Computed values

| Formula | System | Theory | Remark | Result |
|---|---|---|---|---|
| clean Ru(0001) surface | reaction benzotriazole → C6H4N3* + H* (by C-H scission), 1.01 nm² periodic slab model | rev-vdW-DF2//r2SCAN+rVV10 | not checked against measurements | reaction energy from the separated reactants to the adsorbed products -2.43 eV |
| the reaction cyclo[C(CH3)(O)CHCHCHCH]* → CH3C(O)CHCHCHCH* on Rh(211) | - | optB88-vdW//rev-vdW-DF2 | not checked against measurements | energy of reaction with all species adsorbed separately -0.34 eV |
| (CH3)3CN ligand loss from Mo((CH3)3CN)(NH2)* to give Mo(NH2)* and (CH3)3CN* on the Mo/N-terminated β-Mo2N(001) surface | - | RPBE//rev-vdW-DF2 | this method puts whole depositions too far uphill; the program warned about an electronic state | energy of reaction with all species adsorbed separately 1.29 eV |
| elementary step Al(CH3)3F* + * → Al(CH3)3* + F* on Mo(321) | - | r2SCAN+rVV10//rev-vdW-DF2 | this method puts whole depositions too far uphill; a bond is so stretched that an adsorbate may be little more than its pieces | energy of reaction with all species adsorbed separately -0.94 eV |
| Si-CH3-terminated amorphous SiO2 (4.1 groups per nm²) | reaction RuO4 → RuO4 (which only trades O with the surface, and is left with no bond to it), 1.45 nm² periodic slab model | r2SCAN+rVV10 | not checked against measurements; a product has no bond to the surface, and might desorb; may include the release of crowding strain; one patch of a glass that a learned potential made; other bonds change too; the slab may have a lower form | reaction energy from the separated reactants to the adsorbed products -0.35 eV |
| reaction Ti(N(CH3)2)4* → Ti(N(CH3)2)3* + N(CH3)2* on Si-terminated C54-TiSi2(111) precovered with 8.8 Si per nm² | periodic surface cell of 1.82 square nanometres | rev-vdW-DF2 | this method puts whole depositions too far uphill; the surface itself rearranges; the search may have missed a lower arrangement of the layer | energy of reaction with all species adsorbed separately -0.66 eV |
| clean Cu(111) surface | reaction HfCl4 → HfCl3* + Cl* at a full inhibitor layer of 2,2,6,6-tetramethyl-3,5-heptanedione (enol) (bound by Hthd → C11H19O2* + ½ H2; 1.3 per nm²), 1.48 nm² periodic slab model | rev-vdW-DF2//r2SCAN+rVV10 | not checked against measurements; the inhibitors move aside, over an unknown barrier | reaction energy from the separated reactants to the adsorbed products -2.56 eV |
| the reaction CH2NCH* → CH2N* + CH* on Al-terminated θ-CuAl2(001) | - | optB88-vdW//rev-vdW-DF2 | not checked against measurements | energy of reaction with all species adsorbed separately -0.93 eV |